When a two-dimensional crystal of TiSSe (with the lattice vectors of MoSSe) is calculated with PBEsol (remark: doubtful), the work function φ is 5.7 eV.
We ran PBEsol on a two-dimensional crystal of MoSeTe (with the lattice vectors of HfSeTe) (remark: doubtful) and found that its work function φ is 4.9 eV.
We ran PBEsol on a two-dimensional crystal of GaP and found that its work function φ is 5.6 eV.
We ran PBE on a two-dimensional crystal of WMoO6 (ε_biax = +3% in plane) (remark: doubtful) and found that its work function φ is 7.9 eV.
When a two-dimensional crystal of TiSTe is calculated with rSCAN, the work function φ is 5.2 eV.
We ran rSCAN on a sheet of AgGaSeTe (on the lattice of InGaSeTe) (remark: doubtful) and found that its work function φ is 5.3 eV.
When a two-dimensional crystal of Ge2Sb2S5 (with the lattice vectors of Ge2Al2S5) is calculated with r²SCAN (remark: doubtful), the work function φ is 4.6 eV.
We ran PBEsol on a two-dimensional crystal of Ga2Se2Te (remark: doubtful) and found that its work function φ is 5.0 eV.
We ran PBEsol on a two-dimensional crystal of V2FeO6 and found that its work function φ is 6.6 eV.
We ran PBE on a sheet of HfSnS2Se2 (remark: doubtful) and found that its work function φ is 6.0 eV.
When a two-dimensional crystal of TaPtS4 (ε_biax = +1.5% in plane) is calculated with RPBE+SOC, the work function φ is 5.2 eV.
We ran PBEsol on a two-dimensional crystal of HfTaSn2S8 (ε_biax = +1.5% in plane) and found that its work function φ is 5.8 eV.
When a sheet of NbS2 is calculated with PBE, the work function φ is 5.3 eV.
When a two-dimensional crystal of HfZrSe2Te2 is calculated with MS2 (remark: doubtful), the work function φ is 4.9 eV.
We ran PBE on a two-dimensional crystal of Ta4SeO (remark: doubtful) and found that its work function φ is 3.7 eV.
We ran AM05 on a two-dimensional crystal of Zr2P2ClBr (ε_biax = -2% in plane) (remark: doubtful) and found that its work function φ is 3.8 eV.
When a sheet of NbSSe is calculated with r²SCAN (remark: doubtful), the work function φ is 6.0 eV.
We ran LDA on a sheet of SbGaSe2Te (-0.5% biaxial strain in its plane) (remark: doubtful) and found that its work function φ is 4.6 eV.
When a two-dimensional crystal of Zr2SSe3 (with the lattice vectors of Mo2SSe3) is calculated with HSE03 (remark: doubtful: this k-mesh is coarse for a metal), the work function φ is 5.5 eV.
We ran PBEsol on a two-dimensional crystal of ReMoTe4 and found that its work function φ is 4.5 eV.
We ran r2SCAN+rVV10 on a two-dimensional crystal of NbWS2Se2 (ε_biax = -0.75% in plane) (remark: doubtful) and found that its work function φ is 5.9 eV.
When a two-dimensional crystal of Zr3Se4Te2 is calculated with RPBE+SOC (remark: doubtful), the work function φ is 5.1 eV.
When a two-dimensional crystal of NbMoS4 is calculated with PBE, the work function φ is 5.9 eV.
When a two-dimensional crystal of GeSb2S4 (with the lattice vectors of GeSb2Se4) is calculated with MS2 (remark: doubtful), the work function φ is 5.3 eV.